First-principles data

Sb2TaZr5 (space group I4/mcm) was studied in DFT (r2SCAN), where its perceptual lightness L* equals 78, its CIELAB a* (+ red, − green) equals 0.00, its CIELAB yellow-blue coordinate b* equals 5 and its chroma C* equals 5.
Within DFT (r2SCAN), CoNi2Pt (space group P4/mmm) is found to have a perceptual lightness L* of 85, a CIELAB a* (+ red, − green) of 0.00, a CIELAB yellow-blue coordinate b* of 0.00 and a chroma C* of 0.00.
La2OSc2Si2 (space group I4/mmm) was studied in DFT (r2SCAN), where its perceptual lightness L* equals 71, its CIELAB a* (+ red, − green) equals 2, its CIELAB yellow-blue coordinate b* equals 2 and its chroma C* equals 3.
Within DFT (r2SCAN), Ge2PtSc2 (space group P4/mbm) is found to have a perceptual lightness L* of 73, a CIELAB a* (+ red, − green) of 0.00, a CIELAB yellow-blue coordinate b* of 0.00 and a chroma C* of 0.00.
CaGeSi (space group R-3m) was studied in DFT (r2SCAN), where its perceptual lightness L* equals 72, its CIELAB a* (+ red, − green) equals 3, its CIELAB yellow-blue coordinate b* equals -4 and its chroma C* equals 5.
Within DFT (r2SCAN), Ba2Sn2Zn (space group C2/m) is found to have a perceptual lightness L* of 78, a CIELAB a* (+ red, − green) of 0.00, a CIELAB yellow-blue coordinate b* of 0.00 and a chroma C* of 0.00.
Within r2SCAN+rVV10, Bi2InSn (space group P4/mmm) is found to have a perceptual lightness L* of 91, a CIELAB a* (+ red, − green) of 2, a CIELAB yellow-blue coordinate b* of -2 and a chroma C* of 3.
Within r2SCAN+rVV10, Ba2IrNPt (space group P4/mmm) is found to have a perceptual lightness L* of 73, a CIELAB a* (+ red, − green) of 1, a CIELAB yellow-blue coordinate b* of 1 and a chroma C* of 2.